rhombohedral LaAlO3, diffusion of interstitial Si, path: the lowest for long-range travel, charge +4 | HSE06 (remark: rough, as the host's stress is far from linear; depends on the cell's size; a rival form or path lies close; not checked against measurements) | volume of migration, defined as +∂Em/∂p: 5.7 Å³ | biaxial strain sensitivity of the activation energy for migration, (001) plane, tension positive: 93 meV/% | minimum strain derivative of the migration barrier over orientations, uniaxial stress along [100] (tensile strain positive): -88 meV/% | upper limit over orientations of the slope of hopping barrier versus tensile strain, uniaxial loading along [100]: 102 meV/%